Calculated properties

| Compound | Space group | Method | Formation enthalpy [eV atom⁻¹] |
|---|---|---|---|
| Cs$_4$Mg$_2$Zn$_2$As$_3$P | Fmm2, #42 | HSE06 | -0.62 |
| Hf$_2$ZrS$_4$Se$_2$ | Cm, #8 | SevenNet-0+D3(BJ) (machine-learned potential) | -1.56 |